| compound | space group | case | theory | adsorption energy of whole CO in RPBE [eV] |
|---|---|---|---|---|
| monoclinic Tc2Zr2C3(31-1) surface | C2/m, monoclinic | - | RPBE | -1.33 |
| Fe4Ir3Al | P21/m | (001) surface | RPBE | -1.92 |